{"formula": "ordered Cd0.5Zn0.5Se0.875Te0.125", "sg": "Pm", "case": "Au atom occupying a Zn lattice site (Au_Zn) (site 4 of 4), 1 in 8", "xc": "r²SCAN", "lattice parameter along the a axis [Å]": 7.290, "unit cell dimension b [Å]": 4.231, "c [Å]": 14.03, "average distance from the impurity site to the 4 nearest atoms [Å]": 2.602, "lattice volume change on a per-atom basis [%]": 0.584}
{"formula": "ordered PdNiGe0.5Si0.5", "sg": "P4mm", "xc": "r²SCAN", "lattice parameter along the a axis [Å]": 3.567, "c [Å]": 6.145}
{"formula": "sodium lithium chromium oxide (NaLi2CrO4)", "sg": "I-42m", "xc": "r²SCAN", "lattice parameter along the a axis [Å]": 4.938, "c [Å]": 7.352, "ρ [g/cm³]": 2.832, "avg. NN distance r_NN [Å]": 1.848, "minimum interatomic distance [Å]": 1.701}
{"formula": "Ni6Cu5Al intermetallic", "sg": "Immm", "xc": "r²SCAN", "lattice parameter along the a axis [Å]": 3.581, "unit cell dimension b [Å]": 6.879, "c [Å]": 10.70, "ρ [g/cm³]": 8.776, "avg. NN distance r_NN [Å]": 2.467, "minimum interatomic distance [Å]": 2.459}
{"formula": "strontium lanthanum titanium oxide (SrLa3Ti4O12)", "sg": "Pmm2", "case": "Cl atom occupying an O lattice site (Cl_O) (site 2 of 6), 1 in 24", "xc": "r²SCAN", "lattice parameter along the a axis [Å]": 5.575, "unit cell dimension b [Å]": 8.024, "c [Å]": 5.618, "average distance from the impurity site to the 2 nearest atoms [Å]": 2.327, "lattice volume change on a per-atom basis [%]": 3.379}
{"formula": "Sc6As3PS2", "sg": "P-1", "case": "Se atom occupying a S lattice site (Se_S), 1 in 6", "xc": "r²SCAN", "lattice parameter along the a axis [Å]": 3.804, "unit cell dimension b [Å]": 7.605, "c [Å]": 8.505, "average distance from the impurity site to the 6 nearest atoms [Å]": 2.749, "lattice volume change on a per-atom basis [%]": 0.781}
{"formula": "NbIrCuAl intermetallic", "sg": "F-43m", "case": "Sn atom occupying an Al lattice site (Sn_Al), 1 in 8", "xc": "r²SCAN", "lattice parameter along the a axis [Å]": 6.188, "average distance from the impurity site to the 8 nearest atoms [Å]": 2.771, "lattice volume change on a per-atom basis [%]": 1.382}
{"formula": "HgGeF6", "sg": "R-3", "case": "O atom occupying a F lattice site (O_F), 1 in 24", "xc": "HSE", "lattice parameter along the a axis [Å]": 5.333, "c [Å]": 14.23, "average distance from the impurity site to its closest neighbour [Å]": 1.895, "lattice volume change on a per-atom basis [%]": 0.219}
{"formula": "RbSeS2", "sg": "P1", "xc": "GGA-PBEsol", "lattice parameter along the a axis [Å]": 6.005, "unit cell dimension b [Å]": 6.310, "c [Å]": 6.891, "ρ [g/cm³]": 3.268, "avg. NN distance r_NN [Å]": 2.434, "⟨d_NN⟩ for Se [Å]": 2.310}
{"formula": "yttrium zinc nickel germanide (YZnNiGe2)", "sg": "I-4m2", "case": "La atom occupying an Y lattice site (La_Y), 1 in 5", "xc": "r²SCAN", "lattice parameter along the a axis [Å]": 4.054, "c [Å]": 10.38, "average distance from the impurity site to the 16 nearest atoms [Å]": 3.223, "lattice volume change on a per-atom basis [%]": 1.768}
{"formula": "Ti3Cu intermetallic", "sg": "Pm-3m", "xc": "r²SCAN", "lattice parameter along the a axis [Å]": 3.963}
{"formula": "Ga9Al6P3As10Te2", "sg": "P1", "case": "close pair", "xc": "r²SCAN", "lattice parameter along the a axis [Å]": 6.990, "unit cell dimension b [Å]": 9.882, "c [Å]": 10.73}
{"formula": "Ti10Sn7 intermetallic", "sg": "P-31m", "case": "Mo atom occupying a Ti lattice site (Mo_Ti) (14-fold site), 1 in 20", "xc": "r²SCAN", "lattice parameter along the a axis [Å]": 8.182, "c [Å]": 5.568, "average distance from the impurity site to the 14 nearest atoms [Å]": 3.040, "lattice volume change on a per-atom basis [%]": -0.579}
{"formula": "magnesium lanthanum rhodium germanide (MgLaRhGe2)", "sg": "I-4m2", "xc": "r²SCAN", "lattice parameter along the a axis [Å]": 4.208, "c [Å]": 11.18, "ρ [g/cm³]": 6.900, "avg. NN distance r_NN [Å]": 2.706, "minimum interatomic distance [Å]": 2.552}
{"formula": "W2Ir5Pt intermetallic", "sg": "Amm2", "case": "Rh atom occupying an Ir lattice site (Rh_Ir) (site 2 of 3), 1 in 20", "xc": "r²SCAN", "lattice parameter along the a axis [Å]": 4.413, "unit cell dimension b [Å]": 5.534, "c [Å]": 9.536, "average distance from the impurity site to the 12 nearest atoms [Å]": 2.741, "lattice volume change on a per-atom basis [%]": -0.107}
{"formula": "francium silver gallium fluoride (Fr2AgGaF6)", "sg": "Fm-3m", "xc": "r²SCAN", "lattice parameter along the a axis [Å]": 8.902}
{"formula": "rock salt InP", "sg": "Fm-3m", "xc": "r²SCAN", "lattice parameter along the a axis [Å]": 5.493}
{"formula": "niobium boride (Nb3B4)", "sg": "C2/m", "case": "Ti atom occupying a Nb lattice site (Ti_Nb) (7-fold site), 1 in 15", "xc": "r²SCAN", "lattice parameter along the a axis [Å]": 4.553, "unit cell dimension b [Å]": 14.07, "c [Å]": 3.137, "average distance from the impurity site to the 7 nearest atoms [Å]": 2.392, "lattice volume change on a per-atom basis [%]": -0.509}
{"formula": "barium hafnium ruthenium oxide (Ba4HfRu3O12)", "sg": "R-3m", "xc": "r²SCAN", "lattice parameter along the a axis [Å]": 5.801, "c [Å]": 28.74, "ρ [g/cm³]": 7.275, "avg. NN distance r_NN [Å]": 2.173, "mean nearest-neighbour (NN) distance of ruthenium for a coordination number of 6 [Å]": 2.003}
{"formula": "Fe7Co intermetallic", "sg": "Fmmm", "case": "Au atom occupying a Co lattice site (Au_Co), 1 in 4", "xc": "GGA-PBEsol", "remark": "doubtful", "lattice parameter along the a axis [Å]": 4.865, "unit cell dimension b [Å]": 7.022, "c [Å]": 9.744, "average distance from the impurity site to the 12 nearest atoms [Å]": 2.543, "lattice volume change on a per-atom basis [%]": 2.799}
{"formula": "PtSbSe", "sg": "P3m1", "case": "Mo atom occupying a Sb lattice site (Mo_Sb), 1 in 9", "xc": "r²SCAN", "lattice parameter along the a axis [Å]": 3.875, "c [Å]": 4.981, "average distance from the impurity site to the 3 nearest atoms [Å]": 2.445, "lattice volume change on a per-atom basis [%]": -2.175}
{"formula": "copper tantalum oxide (CuTa2O6)", "sg": "P-1", "xc": "r²SCAN", "remark": "not the ground state", "lattice parameter along the a axis [Å]": 3.851, "unit cell dimension b [Å]": 5.157, "c [Å]": 6.447}
{"formula": "InPS3", "sg": "Immm", "xc": "HSE", "lattice parameter along the a axis [Å]": 7.149, "unit cell dimension b [Å]": 8.085, "c [Å]": 8.969, "ρ [g/cm³]": 3.100, "avg. NN distance r_NN [Å]": 2.260, "mean nearest-neighbour (NN) distance of phosphorus for a coordination number of 4 [Å]": 2.045}
{"formula": "iridium gold silicide (Ir2AuSi2)", "sg": "I4/mmm", "case": "As atom occupying a Si lattice site (As_Si), 1 in 18", "xc": "r²SCAN", "lattice parameter along the a axis [Å]": 3.676, "c [Å]": 11.38, "average distance from the impurity site to the 8 nearest atoms [Å]": 2.518, "lattice volume change on a per-atom basis [%]": 0.410}